DFT results

ordered In₀.₅Al₀.₅P₀.₅Sb₀.₅ (Pmc2₁), point defect Sn_Sb, 1 in 8 / LDA / calculated HOMO-LUMO gap: 0.000 eV
La₄AgZn₃ (P4/mmm), point defect Y_La (next to 4 Ag, 6 La and 4 Zn), 1 in 16 / PBEsol / substitution energy E_sub: -0.2 eV
Ni5Si2 (Cccm), (110) surface, 10.0 Å film / LDA / E_vac − E_F: 5.0 eV
Cs₂GeI₄ (I4/mmm), neutral point defect V_I (next to 2 Ge), 35-atom cell / r2SCAN / average outward relaxation of the first-neighbor shell around the defect: -0.012 angstrom / maximum host-atom displacement: 0.192 angstrom
V7Pt (I4/mmm), W substituting for V (next to 4 Pt and 10 V), 1 in 28 / PET-OMat-S (machine-learned potential) / substitution energy E_sub: 0.2 eV
CaB₄ (Pnma) / r2SCAN / volume: 10 A^3/atom
LaRuFeSi₂ (I4̄m2) / MACE-MPA-0 (machine-learned potential) / elastic constant C44: 74.09 GPa / Poisson's ratio (Voigt–Reuss–Hill average): 0.257 / polycrystalline P-wave velocity: 5.591 km s⁻¹ / polycrystalline transverse sound velocity: 3.199 km s⁻¹ / Debye temperature (elastic): 410.1 K
ordered Ga₀.₂Al₀.₈As₀.₄Sb₀.₆ (I4̄m2), point defect Ge_Ga, 1 in 5 / HSE06 / substitution energy E_sub: 1.7 eV